Within Boltzmann equation in PET-MAD, on a structure that the potential relaxed and DFT didn't, As4Ga2GeHg (I-42m, #121) (temperature: 300, grain: 50) is found to have an average lattice thermal conductivity at 300 K for a grain size of 50 nm (BTE, machine-learning potential) of 2.88 W/mK.